First-principles data

LuCoGeSi (#63); DFT-r2SCAN; formation energy -0.66 eV per atom
PbRuO3 (Imma), double counting: following, kelvin: 600; PBEsol+DMFT at 600 K; magnetic ions' share of the states at the poorer edge of the gap by DMFT, taken as 0 if there is no gap or a wide band sets it 0.0 %
Sr2Ni3 (#164); DFT-r2SCAN; density 4.66 g/cm³; energy above competing phases -19 meV/atom; cohesive energy 3.56 eV/atom; states at Fermi level 0.64 per eV per atom
PaCI (#129); DFT-HSE06; computed band gap 1.71 eV
TiMnRu4Sb2 (#123); r²SCAN+rVV10; density 10.36 g/cm³; cohesive energy 5.51 eV/atom; states at Fermi level 0.214 per eV per atom
Nb4Te17I4 (C2/c); r²SCAN+rVV10; net magnetic moment 0.00 μB per atom
Ge3Te2S (#156); DFT-PBE; volume 25.6 Å³ per atom
Zr6N7 (#146); DFT-r2SCAN; density 6.94 g/cm³; energy above competing phases 230 meV/atom; cohesive energy 6.85 eV/atom; states at Fermi level 0.44 per eV per atom
ScCoSi2 (#63); DFT-r2SCAN; formation energy -0.66 eV per atom
PbLu2Se4 (#65); r²SCAN+rVV10; density 7.85 g/cm³; cohesive energy 4.78 eV/atom; states at Fermi level 0.119 per eV per atom [measured: PbLu2Se4 (orthorhombic, Pnma): density = 7.8206 g/cm³ (calculated from X-ray cell)]
RbHg2Br5 (#11); r²SCAN+rVV10; density 5.65 g/cm³; energy above competing phases 11 meV/atom; cohesive energy 2.13 eV/atom
Ba4Nb2WO12 (R3m); DFT-r2SCAN; net magnetic moment 0.00 μB per atom